DFT results

formula  space group  theory  total magnetic moment per atom [μB/atom]
CdMn₂(P₂O₇)₂  #2  r2SCAN+U  0.00